Simulation summary

The (001) surface of rutile TiO2 in P42/mnm (8.8 Å film) was studied in LDA, where its electron affinity equals 4.15 eV. When TiO2 (rutile, P42/mnm) is measured, the electron affinity is 3.9 eV (approximate).
Within PBEsol, Te_Cl in a sheet of Fe2AsCl (25% Te-doped) is found to have a density of states within about 0.4 eV of the Fermi level of 0.621 states/eV per atom, a spin polarisation near the Fermi level of 1.98 %, a net spin moment of the cell of 16.21 μB and a largest spin moment on one atom of 2.238 μB.
Within MACE-MPA-0 (machine-learned potential), ordered Hf0.5Ti0.5GaAs in C2 (remark: without LO-TO splitting) is found to have a highest zone-center phonon frequency of 199 cm⁻¹.
the LiBSe2 (11-20) surface in P3m1 (8.8 Å thick layer) was studied in r2SCAN (remark: doubtful: it includes the strain energy of another functional's geometry), where its surface energy equals -0.48 J/m².
Within PBE, a slab model of the (110) surface of YScN2 (slab thickness ca. 10 Å, Miller indices {100} in the underlying cubic lattice, Ga substitution at the outermost Y positions) is found to have an ionization potential of 4.74 eV.
Within HSE06, ordered LaAl0.5Ga0.5Se3 in R3 is found to have a calculated band gap of 2.82 eV.
Within rSCAN, the antifluorite K2Te (111) surface (14.3 Å thick layer) (remark: doubtful: it includes the strain energy of another functional's geometry) is found to have a surface energy of 0.16 J/m².
The (010) surface of Al4P3As in Cm (5.9 Å film) was studied in PET-MAD-S 1.6 (machine-learned potential), where its surface energy equals 1.00 J/m².
A substitutional vanadium impurity at the tungsten site in WReO6 in P4/mbm (on 1 of 4 sublattice sites) was studied in PBEsol, where its density of states within about 0.4 eV of the Fermi level equals 0.144 states/eV per atom.
Ag_Mg in BaMg2P2 in P-3m1 (on 1 of 12 sublattice sites) was studied in TPSS, where its calculated widest gap near the Fermi level equals 1.081 eV and its calculated gap between filled and empty levels equals 0.000 eV.
Within PBEsol, Si substituting for C (next to 4 Hf and 2 Ti) in Hf3TiC4 in Pm-3m (1 in 16) is found to have a substitution energy of 2.61 eV.
Within PBEsol, the (10-10) surface of wurtzite InP in P63mc (10.8 Å film) is found to have an electron affinity of 4.12 eV. As measured, InP (zinc blende, F-43m) has an electron affinity of 4.38 eV (300 K).
the ordered Ge0.75Si0.25 (10-10) surface in P6_3mc (10.3 Å slab, dangling bonds saturated with H) was studied in HSE06, where its calculated band gap equals 1.50 eV.
A 2D form of BiSbTe3 was studied in HSE06, where its ionization potential equals 5.40 eV.
A slab model of the (10-10) surface of Ag (around 10 angstroms thick, outermost silver swapped out for gold) was studied in PBEsol, where its density of states within about 0.2 eV of the Fermi level equals 0.280 states/eV per atom.
A neutral Bi vacancy in YPtBi in F-43m (24-atom cell, from the pure elements) was studied in LDA, where its formation energy equals 3.58 eV.
A neutral O vacancy (site 4 of 6) in Pb3ZrTi2O9 in Pmm2 (30-atom cell, from the pure elements) was studied in PBE, where its formation energy equals 4.90 eV.
In_Sc in ScZnAlO4 in R3m (on 1 of 4 sublattice sites) was studied in optB88-vdW (remark: doubtful: it includes the strain energy of another functional's geometry), where its substitution energy equals 5.71 eV.
Within PET-OMat-S (machine-learned potential), NiZnGa4 in C2/m is found to have a lowest optical phonon at the zone centre (negative if imaginary) of 52.89 cm⁻¹.
ordered Ba0.25Ca0.75FCl in I4mm was studied in PBE, where its transverse speed of sound in a polycrystal equals 2.083 km/s and its elastic Debye temperature equals 258.5 K.
A 2D form of InSbTe3 in R3m (2L) was studied in PBE+D3(BJ) (remark: doubtful), where its density of states within about 0.2 eV of the Fermi level equals 0.120 states/eV per atom.
Within LDA, ordered ZrTa0.5Nb0.5N2 in Pmm2 (remark: doubtful: it includes the strain energy of another functional's geometry) is found to have a formation energy of -1.83 eV per atom.
The (11-20) surface of CdSnTe3 in R3m (8.8 Å film) was studied in PBEsol, where its calculated smallest direct gap equals 0.895 eV.
H_O (site 1 of 2) in GeHfO4 in P6_3mc (on 1 of 24 sublattice sites) was studied in LDA, where its net spin moment of the cell equals 1 μB and its largest spin moment on one atom equals 0.330 μB.